Computed values

Al3 Ca2 Ge1 in R-3m, no. 166 was studied in phonons alone in r2SCAN, at 300 K, where its electron mean free path at 300 K equals 8.6 nm and its electron-phonon resistivity ρe-ph at T = 300 K equals 19.18 μΩ-cm.
Within DFT (r2SCAN), Hg1 N2 Ti3 in P6_3/mmc, no. 194 is found to have a mean atomic volume of 13 Å^3/atom.
Within DFT (r2SCAN), Rh6Zn5Ga in C2/m is found to have a modulus of elasticity in shear of 89 GPa and an elastic modulus of 232 GPa.
Within DFT (r2SCAN), Mo1 Tc1 in Pm-3m, no. 221 is found to have a calculated electronic band gap of 0.0 eV. As measured, Mo0.5Tc0.5 (alloy) has a band gap of 0 eV (a metal, no gap).